Calculated properties

With r²SCAN+rVV10, we obtain for In4PH4I5 (space group P-4) a net magnetization of 0.00 μB/atom. Calculations on Y3Mg2In11Sn2N18 (space group P3, no. 143) with r2SCAN meta-GGA yield a net magnetization of 0.00 μB/atom. Calculations on ytterbium aluminum oxide (Yb2Al2O5) (space group Pnma, no. 62) with r2SCAN meta-GGA yield a net magnetization of 0.00 μB/atom. With DFT (PBEsol), we obtain for the Nb-Zn-Ga compound Nb4ZnGa9 (space group Cmmm, no. 65) a net magnetization of 0.00 μB/atom. With r2SCAN meta-GGA, we obtain for BaPbAl4O8 (space group Pm) a net magnetization of 0.00 μB/atom. Calculations on lithium silver indium telluride (LiAgIn2Te4) (space group Pc, no. 7) with r2SCAN meta-GGA yield a net magnetization of 0.00 μB/atom. With r²SCAN+rVV10, we obtain for Rb2BrCl5 (space group R-3m) a net magnetization of 0.00 μB/atom. With r2SCAN meta-GGA, we obtain for the Y-Rh compound YRh2 (space group Fd-3m, no. 227) a net magnetization of 0.00 μB/atom. Calculations on Li2Ca11Si4S14 (space group P-3m1) with r²SCAN+rVV10 yield a net magnetization of 0.00 μB/atom. Calculations on magnesium vanadium oxide (Mg3VO4) (space group I4/mmm, no. 139) with r²SCAN+U yield a net magnetization of 0.00 μB/atom. Calculations on lanthanum titanium oxide (La14Ti12O45) (space group P312, no. 149) with r²SCANh yield a net magnetization of 0.00 μB/atom. With r2SCAN meta-GGA, we obtain for the Ti-Ni-Zn compound TiNiZn2 (space group Fm-3m, no. 225) a net magnetization of 0.00 μB/atom. With r²SCAN+rVV10, we obtain for thallium copper sulfide (TlCuS) (space group P4/nmm, no. 129) a net magnetization of 0.00 μB/atom. With rev-vdW-DF2, we obtain for NH4Br (space group P-43m, no. 215) a net magnetization of 0.00 μB/atom. Calculations on Na3PO4 (space group R3c) with r2SCAN meta-GGA yield a net magnetization of 0.00 μB/atom. Calculations on magnesium titanium oxide (Mg2TiO3) (space group P-3m1, no. 164) with r²SCAN+U yield a net magnetization of 0.00 μB/atom.